We ran GGA-PBEsol on rhombohedral Cd2SeTe (#160) and found that its computed energy band gap is 0.2 eV.